Calculations on cubic AlO6Pb2Ta (space group Fm-3m) (at 6 GPa) with HSE06 hybrid DFT yield a unit-cell parameter a of 7.762 angstrom, a density of 10.20 g/cm3, an average distance from each atom to its closest neighbor of 2.081 angstrom, a min. Pb–1NN distance of 2.744 angstrom, a maximum first-shell bond length around lead of 2.744 angstrom and a ΔV/V0 of -2.888 %.

Calculations on YLuH4S4Cl2 (space group Pm) with DFT (PBEsol) yield a highest Γ-point phonon frequency of the simulation cell of 2542 cm⁻¹ and an energy relative to the composition-weighted average of LuH2S2Cl and YH2S2Cl in their P21/m forms of 0.963 meV per atom.

With DD-RSH-CAM, we obtain for monoclinic Ga2HgS2Se2 (space group C2) (at 3 GPa) a calculated bandgap of 2.62 eV.

With r2SCAN+rVV10, we obtain for LaPtSi (space group I41md) a mean atomic volume of 22.0 Å³ per atom.

With HSE06 hybrid DFT, we obtain for tetragonal InN2Y (space group I-42d) (at the lattice parameters of YGaN2) a calculated bandgap of 3.05 eV.

Calculations on HfPtS3Se (space group Cm) with r2SCAN+rVV10 yield a wavenumber of the lowest-lying optical phonon at the Brillouin zone centre (negative if imaginary) of 73.11 cm⁻¹.

With r2SCAN0, we obtain for MgHg2ZnTe4 (space group P3m1) a mean atomic volume of 32.7 Å³ per atom.

Calculations on tetragonal ScSnY (space group P4/nmm) with HSE06 hybrid DFT yield a mean atomic volume of 26.4 Å³ per atom.

Calculations on tetragonal AuCu2PS4 (space group I-42m) with r2SCAN meta-GGA yield a mean atomic volume of 18.3 Å³ per atom.

Calculations on SrNiF6 (space group R-3m) (at 8 GPa) with rSCAN yield a calculated lowest direct bandgap of 1.882 eV.

With DFT-LDA, we obtain for Ru2Al3 (space group I4/mmm) (+3.38% shear strain between [100] and [001]) a density of electronic states g(E) within roughly 0.2 eV on either side of the Fermi level of 0.284 states/eV per atom.

With HSE06 hybrid DFT, we obtain for tetragonal GeMgP2 (space group P-4m2) (-0.5% strain applied along the [100] axis) a mean atomic volume of 21.8 Å³ per atom.

Calculations on Zr4Pt3NiGe4 (space group R3m) with PET-OMat-S (machine-learned potential) yield a mean atomic volume of 19.2 Å³ per atom.

Calculations on W2IrRh (space group Cmmm) with DFT (PBEsol) yield a wavenumber of the lowest-lying optical phonon at the Brillouin zone centre (negative if imaginary) of 82.90 cm⁻¹, a dimensionless electron–phonon coupling λel-ph of 0.337 and an electronic mean free path ℓ at room temperature of 12.92 nm.

With r2SCAN meta-GGA, we obtain for γ-Ge3N4 (space group Fd-3m) a wavenumber of the lowest-lying optical phonon at the Brillouin zone centre (negative if imaginary) of 155.2 cm⁻¹.

Calculations on tetragonal Ga2MgN4Si (space group I-42m) with HSE06 hybrid DFT yield a calculated lowest direct bandgap of 4.375 eV.